Simulation summary

| Compound | Space group | Theory | Result |
|---|---|---|---|
| magnesium telluride | P63/m | r²SCAN+rVV10 | u_rms of Mg along c at 298 K 0.154 Å; root mean square atomic displacement (Mg, ⊥ c, 298 K) 0.168 Å; u_rms of Te along c at 298 K 0.145 Å; root mean square atomic displacement (Te, ⊥ c, 298 K) 0.171 Å |
| K2AuPO4 | P21/m | r2SCAN meta-GGA | rms displacement u_rms of K along [100] at T = 298 K 0.154 Å; rms vibrational amplitude of K in the b direction at 298 K 0.147 Å; u_rms of K along c at 298 K 0.123 Å; rms displacement u_rms of Au along [100] at T = 298 K 0.134 Å; rms vibrational amplitude of Au in the b direction at 298 K 0.099 Å; u_rms of Au along c at 298 K 0.129 Å |
| Gd2VO4(AsO4) | I-4m2 | r2SCAN meta-GGA | u_rms of Gd along c at 298 K 0.064 Å; root mean square atomic displacement (Gd, ⊥ c, 298 K) 0.072 Å; u_rms of V along c at 298 K 0.060 Å; root mean square atomic displacement (V, ⊥ c, 298 K) 0.071 Å; u_rms of As along c at 298 K 0.060 Å; root mean square atomic displacement (As, ⊥ c, 298 K) 0.071 Å |
| CuCrSbO6 | P42nm | r²SCAN+U | u_rms of O along c at 298 K 0.064 Å; root mean square atomic displacement (O, ⊥ c, 298 K) 0.077 Å |
| copper(II) aluminate | Cm | r2SCAN meta-GGA | rms displacement u_rms of O along [100] at T = 298 K 0.068 Å; rms vibrational amplitude of O in the b direction at 298 K 0.069 Å; u_rms of O along c at 298 K 0.069 Å |
| InCrO3 | Pnma | r²SCAN+U | rms displacement u_rms of O along [100] at T = 298 K 0.073 Å; rms vibrational amplitude of O in the b direction at 298 K 0.082 Å; u_rms of O along c at 298 K 0.074 Å |
| barium nickel tetrafluoride | Cmc21 | r²SCAN+U | rms displacement u_rms of F along [100] at T = 298 K 0.113 Å; rms vibrational amplitude of F in the b direction at 298 K 0.130 Å; u_rms of F along c at 298 K 0.117 Å |
| K2LiCoH6 | P-3m1 | r2SCAN meta-GGA | u_rms of K along c at 298 K 0.172 Å; root mean square atomic displacement (K, ⊥ c, 298 K) 0.135 Å; u_rms of Li along c at 298 K 0.123 Å; root mean square atomic displacement (Li, ⊥ c, 298 K) 0.145 Å; u_rms of Co along c at 298 K 0.113 Å; root mean square atomic displacement (Co, ⊥ c, 298 K) 0.112 Å |